Computed values

According to HSE06, monoclinic Al₄N₂PSb (Pm, #6) has a calculated Eg of 0.0 eV.

According to HSE06, cubic calcium chloride (Fm3̄m, #225) has a calculated Eg of 6.3 eV. When CaCl2 (Pnnm) is measured, the band gap is 10.5 eV (single crystal, XPS and quantum yield).

At the GW (G0W0 from PBE) level, BSF (P21/m) shows a calculated Eg of 5.3 eV.

According to PBE0+SOC, tetragonal AsIn₄PSb₂ (I4̄, #82) has a calculated Eg of 0.9 eV.

According to HISS, monoclinic intermetallic Sc₂Ag₂AlIn (Pm, #6) has a calculated Eg of 0.0 eV.

According to r2SCAN0, rhombohedral cesium hexafluoroosmate(V) (R3̄, #148) has a calculated Eg of 5.0 eV.

At the PBEsol level, hexagonal intermetallic IrPd (P6̄m2, #187) shows a calculated Eg of 0.0 eV.

According to HSE06, Rb2TiCl4Br2 (I4/m) (on the lattice of Rb2ZrCl4Br2) has a calculated Eg of 3.3 eV.

At the HSE06 level, monoclinic B₂CdO₆Sr₂ (C2/m, #12) shows a calculated Eg of 4.9 eV.

At the HSE06+D3(BJ) level, monoclinic AgBrCl (P2₁/m, #11) shows a calculated Eg of 0.0 eV.

According to HSE06, monoclinic copper indium gallium oxide Cu₂InGaO₄ (C2/m, #12) has a calculated Eg of 1.9 eV.

At the PBE0 level, triclinic KO₄Se (P1̄, #2) (remark: doubtful: the step to a band edge, which was taken from another method's bands, may not hold here) shows a calculated Eg of 6.4 eV.

According to DD-r2SCANH, monoclinic calcium gallate (P2₁, #4) has a calculated Eg of 6.4 eV.

At the HSE06 level, tetragonal intermetallic Rh₈CuAu (P4/m, #83) shows a calculated Eg of 0.0 eV.

According to PBEsol, Ba2PbF6 (Immm) (-0.8% biaxial strain in the (010) plane) has a calculated Eg of 4.9 eV.

At the r2SCAN level, tetragonal intermetallic Pd₂Cu₂Sn (I4mm, #107) shows a calculated Eg of 0.0 eV.

According to HSE06, monoclinic In₂Li₂Se₃Te (C2, #5) (fixed Li₂Ga₂Se₃Te cell) has a calculated Eg of 2.6 eV.

At the LDA level, orthorhombic intermetallic TaCrMn (Imma, #74) shows a calculated Eg of 0.0 eV.

At the HSE06 level, orthorhombic cadmium metatantalate (Imm2, #44) shows a calculated Eg of 4.2 eV.

According to SG4, TaTiSi2C4 (P3m1) has a calculated Eg of 0.0 eV.

At the WC level, tetragonal intermetallic BaAgGa₃ (I4mm, #107) shows a calculated Eg of 0.0 eV.

At the HISS+SOC level, tetragonal Mg₄SeTe₃ (I4̄2m, #121) shows a calculated Eg of 3.2 eV.

At the HSE06 level, orthorhombic intermetallic CoMo₃ (Immm, #71) (-0.5% [001] uniaxial strain) shows a calculated Eg of 0.0 eV.

According to sX-LDA, trigonal P₂Pb₂Te₅ (P3̄m1, #164) has a calculated Eg of 0.3 eV.